{"compound": "added sulfur atom in amorphous Ta₂N", "system": "averaged over supercells, no ZPE correction", "method": "r²SCAN", "remark": "not checked against measurements; a most stable site has a host atom moved to another place, and a lower one may have been missed; an unconverged hop may be higher; for H in metallic glasses such barriers are mostly above the measured ones; a learned potential made the glass", "activation energy of diffusion [eV]": 3.90}
{"compound": "elementary step CH₃CH(CH₃)OH* → CH₃C(CH₃)OH* + H* on Ir(111) precovered with 1.9 cyclopentadienyl groups per nm²", "system": "cell cross-section 1.61 nm^2", "method": "rev-vdW-DF2", "remark": "the layer has a lower arrangement that the search missed", "C-H distance in the transition state (breaking bond) [Å]": 1.64, "magnitude of the transition state's imaginary frequency (rigid slab) [cm-1]": 804, "net Bader charge on the adsorbate in the transition state [e]": 0.05, "zero-point correction to the forward barrier [eV]": -0.17}